| Crystal | Space group | Method | Result |
|---|---|---|---|
| Bi2NpRb2S6 | C2/m, no. 12 | r2SCAN+rVV10 shifted to the HSE06 gap | static refractive index n(0) 2.43; clamped-ion dielectric permittivity ε(∞) 5.90; refractive index n (λ = 589 nm) 2.59; long-wavelength birefringence 0.270; birefringence at 589 nm 0.352; direct absorption onset at α = 1 μm⁻¹ 2.80 eV |
| Au4Ba3In2Mg2 | P-3m1, no. 164 | r2SCAN | unscreened free-electron (Drude) plasma energy 3.57 eV; minimum unscreened plasma energy over polarizations 2.82 eV; energy of the lowest plasmon mode 7.90 eV; Q_LSP (−ε′/ε″) at 633 nm 0.55; fraction of incident sunlight absorbed by an opaque specimen 36 %; fraction of daylight transmitted by a 10-nm-thick film 35 % |
| AsGeO6Tl | P312, no. 149 | r2SCAN shifted to the HSE06 gap | ordinary index n_o at 589 nm (E ⊥ c) 2.13; refractive index n in the crystallographic c direction at λ = 589 nm 2.17 |
| N6O14Zn | Fdd2, no. 43 | r2SCAN+rVV10 | ⟨q_Bader⟩(Zn) 1.42 e; ⟨q_Bader⟩(N) 0.91 e; ⟨q_Bader⟩(O) -0.49 e |